compound & system & method & mean Mo–O(phenolic) bond length [angstrom] & mean Mo–OH bond distance [angstrom] & average molybdenum–water bond length [angstrom] & number of solute–H···OH₂ hydrogen bonds to the outer waters & hydrogen-bond number N_HB (donor: outer waters, acceptor: solute) \\
\hline
neutral complex [Mo(C6H4O2)(OH)2(H2O)2] in water & octahedral, triplet, ligand bound by 2 phenolic O; ligand, in any protonation state: catecholate & B3LYP-D4/C-PCM with 12 explicit outer waters & 2.042 & 1.941 & 2.183 & 6 & 5 \\